{"compound": "gaseous Pd(OH)2", "system": "name: dihydroxopalladium", "method": "ωB97X-D3(BJ)", "charge on the Pd atom from Hirshfeld population analysis (HPA) [e]": 0.66, "net charge of each hydroxo group from Hirshfeld population analysis [e]": -0.33, "Hirshfeld ρs(Pd)": 1.41, "Hirshfeld spin population on each OH ligand": 0.29}